Compound, Symmetry, Case, Functional, Calculated lowest direct bandgap [eV]
Sb₄SSe₃Te₂, "Cm, no. 8", "free-standing 2D crystal, thickness 1 layer", HSE06@PBE, 1.347
Li₂Bi₂Se₃S, "Imm2, no. 44", "(100)-oriented surface, thickness t = 8.4 Å", PBE0@PBE, 1.854